First-principles data

Crystal	Space group	Method	Magnetic moment [μB/atom]
MgZnSnO<sub>4</sub>	P4<sub>1</sub>22	r2SCAN+rVV10	0.00
Cs<sub>2</sub>SnO<sub>3</sub> (cesium stannate)	Cmcm	HSE06	0.00